DFT results

| formula | symmetry | system | functional | remark | result |
|---|---|---|---|---|---|
| C14 YOs2 | - | - | RPBE + Boltzmann transport | the same calculation in r2SCAN missed its lab check; the phonons aren't converged; the lattice has imaginary phonons at 295 K in one or more functionals; the mean free path is too short for Boltzmann transport to be reliable | electron-phonon resistivity at 373 K along [100] 139 μΩ-cm; ρph along the c axis at 373 K 74.6 μΩ-cm; ρph,avg at 373 K (average over directions) 108 μΩ-cm |
| HfAu3 | #59 | with the a axis shorter than b | PBEsol + Boltzmann transport | the same calculation in r2SCAN missed its lab check | electron-phonon resistivity at 373 K along [100] 25.6 μΩ-cm; electron-phonon resistivity at 373 K along [010] 16.9 μΩ-cm; ρph along the c axis at 373 K 41.6 μΩ-cm; ρph,avg at 373 K (average over directions) 24.5 μΩ-cm |